Formula  System  Functional  Remark  ¹¹⁵In NMR quadrupolar coupling parameter C_Q [MHz]
underdense amorphous InGaZnO4 of density 5.53 g/cm³  In atom (bonded to 5 O and 1 H; to 6 O without the defect; 1.95 Å from the defect) at interstitial H (charge -1; as H on metal; nearest metals Zn at 1.8 Å, In at 1.9 Å, Ga at 2.6 Å, Zn at 2.7 Å and Ga at 3.4 Å)  LAK on r²SCAN geometries  such values missed their lab check, which had only other elements; a learned potential made the glass; usually not the lowest form at this charge  200